DFT results

With rev-vdW-DF2, we obtain for diffusion of Rh atoms in bulk Rh (remark: the same calculation in r2SCAN missed its lab check) an E_f(V_Rh) of 1.92 eV and a self-interstitial formation energy E_f^SIA of Rh of 6.53 eV.
With DFT (r2SCAN), we obtain for Rh self-diffusion along the coincidence interface of Rh(111) with N-terminated WC-type TaN(0001) (coincidence-site match of 16:13 surface cells, θ = 13.9°, TaN strain 1.5%, 1.5%) (remark: this method missed its lab check; an idealized interface) an E_f(V_Rh) of 0.27 eV and a self-interstitial formation energy E_f^SIA of Rh of 4.66 eV.